Relaxed structures from a DFT study of interstitial H in ZnS (F-43m)

They can include metastable forms, forms that only their symmetry keeps from distorting, and reference structures, such as a clean host or a free molecule. Many lattices were held, and may come from another functional. Learned potentials proposed many of the starting structures, and made any amorphous part.

A supercell with the defect (1 H, 108 S and 108 Zn atoms, charge +1), relaxed in r2SCAN:
217
Lattice="0 16.1704 0 -16.1704 0 0 0 0 16.1704" pbc="T T T"
Zn -5.406 5.4 0.001
Zn -13.466 13.461 0
S -14.805 1.304 1.304
S -9.432 1.347 1.347
S -4.048 1.343 1.342
S -12.122 4.037 1.341
S -6.742 4.043 1.344
S -1.391 4.058 1.304
S -14.828 6.742 1.341
S -9.432 6.739 1.346
S -4.043 6.738 1.347
S -12.127 9.433 1.346
S -6.738 9.433 1.346
S -1.348 9.433 1.347
S -14.823 12.124 1.344
S -9.432 12.128 1.346
S -4.045 12.125 1.346
S -12.127 14.822 1.346
S -6.741 14.82 1.346
S -1.353 14.818 1.342
Zn -0.437 2.257 2.257
Zn -13.365 5.5 2.621
Zn -10.76 2.697 2.697
Zn -5.411 2.686 2.686
Zn -8.083 5.394 2.693
Zn -2.73 5.397 2.719
Zn -16.168 8.105 2.697
Zn -10.751 8.114 2.69
Zn -5.396 8.09 2.694
Zn -13.471 10.782 2.693
Zn -8.081 10.785 2.691
Zn -2.7 10.78 2.694
Zn -10.776 13.47 2.694
Zn -5.41 13.455 2.688
Zn -0.009 13.455 2.686
Zn -13.467 16.135 2.719
Zn -2.762 16.105 2.689
Zn -8.086 16.165 2.693
H -15.387 3.473 3.483
S -12.122 1.342 4.038
S -6.741 1.344 4.043
S -9.429 4.045 4.045
S -4.063 4.042 4.041
S -6.74 6.741 4.041
S -1.353 6.743 4.037
S -14.821 9.436 4.044
S -9.42 9.446 4.048
S -4.047 9.435 4.04
S -12.125 12.126 4.042
S -6.742 12.123 4.047
S -1.35 12.124 4.043
S -14.824 14.802 4.04
S -9.43 14.819 4.04
S -1.391 1.304 4.059
S -12.09 6.775 4.062
S -4.07 14.796 4.058
S -14.61 4.255 4.257
Zn -5.405 0 5.4
Zn -8.083 2.693 5.395
Zn -2.731 2.719 5.396
Zn -10.748 5.402 5.402
Zn -5.408 5.401 5.401
Zn -13.463 8.117 5.402
Zn -8.076 8.095 5.395
Zn -2.712 8.102 5.397
Zn -10.771 10.789 5.395
Zn -5.392 10.782 5.394
Zn -0.002 10.782 5.395
Zn -13.465 13.458 5.401
Zn -8.084 13.473 5.394
Zn -2.694 13.461 5.4
Zn -16.146 16.135 5.395
Zn -10.763 16.153 5.398
Zn -13.362 2.621 5.504
Zn -0.076 5.503 5.504
S -14.828 1.341 6.743
S -9.431 1.346 6.739
S -4.043 1.346 6.738
S -6.739 4.042 6.741
S -1.354 4.037 6.743
S -9.419 6.749 6.748
S -4.043 6.738 6.738
S -12.117 9.446 6.748
S -6.733 9.436 6.742
S -1.349 9.434 6.739
S -14.824 12.126 6.741
S -9.429 12.132 6.742
S -4.044 12.125 6.742
S -12.128 14.822 6.738
S -6.74 14.821 6.742
S -1.348 14.823 6.737
S -12.088 4.062 6.777
S -14.803 6.777 6.777
Zn -16.169 2.697 8.105
Zn -10.75 2.69 8.116
Zn -5.396 2.693 8.09
Zn -13.463 5.402 8.118
Zn -8.076 5.395 8.095
Zn -2.713 5.396 8.102
Zn -10.77 8.095 8.096
Zn -5.39 8.09 8.09
Zn -0.005 8.115 8.116
Zn -13.471 10.79 8.095
Zn -8.082 10.784 8.09
Zn -2.698 10.781 8.089
Zn -10.776 13.476 8.09
Zn -5.392 13.474 8.089
Zn -0.002 13.47 8.089
Zn -13.469 16.153 8.102
Zn -8.085 16.167 8.09
Zn -2.697 16.169 8.09
S -12.127 1.346 9.434
S -6.738 1.345 9.433
S -1.348 1.347 9.433
S -14.821 4.045 9.436
S -9.419 4.049 9.446
S -4.047 4.04 9.435
S -12.117 6.749 9.446
S -6.733 6.743 9.436
S -1.349 6.739 9.433
S -14.817 9.446 9.446
S -9.427 9.439 9.438
S -4.042 9.434 9.434
S -12.123 12.132 9.436
S -6.736 12.129 9.435
S -1.35 12.128 9.433
S -14.825 14.819 9.435
S -9.431 14.823 9.434
S -4.042 14.823 9.431
Zn -13.471 2.693 10.783
Zn -8.08 2.69 10.786
Zn -2.7 2.693 10.78
Zn -10.77 5.395 10.79
Zn -5.392 5.394 10.782
Zn -0.002 5.395 10.783
Zn -13.471 8.095 10.79
Zn -8.082 8.09 10.784
Zn -2.699 8.089 10.781
Zn -10.776 10.784 10.784
Zn -5.391 10.781 10.781
Zn -0.005 10.785 10.785
Zn -13.472 13.474 10.782
Zn -8.084 13.475 10.781
Zn -2.7 13.473 10.778
Zn -10.776 16.167 10.781
Zn -5.393 16.165 10.778
Zn -0.002 16.165 10.78
S -14.822 1.345 12.124
S -9.432 1.345 12.128
S -4.045 1.346 12.124
S -12.125 4.042 12.126
S -6.742 4.047 12.123
S -1.351 4.043 12.124
S -14.824 6.741 12.126
S -9.429 6.743 12.132
S -4.044 6.742 12.125
S -12.123 9.437 12.132
S -6.736 9.436 12.129
S -1.35 9.433 12.128
S -14.819 12.124 12.124
S -9.43 12.129 12.129
S -4.043 12.128 12.128
S -12.123 14.821 12.125
S -6.738 14.823 12.128
S -1.349 14.82 12.124
Zn -13.465 0 13.461
Zn -10.776 2.693 13.47
Zn -5.411 2.687 13.455
Zn -0.009 2.686 13.454
Zn -13.465 5.401 13.458
Zn -8.084 5.394 13.474
Zn -2.695 5.4 13.461
Zn -10.776 8.09 13.476
Zn -5.392 8.089 13.474
Zn -0.002 8.089 13.47
Zn -13.472 10.782 13.474
Zn -8.084 10.781 13.475
Zn -2.7 10.778 13.473
Zn -10.777 13.474 13.474
Zn -5.394 13.471 13.472
Zn -0.008 13.455 13.455
Zn -8.087 16.165 13.473
Zn -2.707 16.158 13.462
S -12.128 1.347 14.823
S -6.741 1.346 14.82
S -1.352 1.343 14.817
S -14.825 4.041 14.802
S -9.43 4.04 14.818
S -4.07 4.058 14.795
S -12.128 6.738 14.822
S -6.74 6.743 14.821
S -1.349 6.737 14.823
S -14.825 9.435 14.819
S -9.431 9.434 14.823
S -4.042 9.431 14.823
S -12.123 12.125 14.821
S -6.738 12.128 14.823
S -1.349 12.125 14.82
S -14.808 14.796 14.795
S -9.434 14.823 14.823
S -4.045 14.821 14.821
Zn -13.47 2.719 16.135
Zn -2.761 2.69 16.103
Zn -16.147 5.396 16.136
Zn -0.006 16.105 16.105
Zn -8.086 2.693 16.166
Zn -10.764 5.397 16.153
Zn -13.469 8.102 16.153
Zn -8.085 8.089 16.167
Zn -2.697 8.089 16.169
Zn -10.776 10.781 16.168
Zn -5.393 10.778 16.166
Zn -0.002 10.78 16.166
Zn -8.087 13.473 16.166
Zn -2.707 13.462 16.159
Zn -10.776 16.169 16.168
Zn -5.403 16.159 16.159
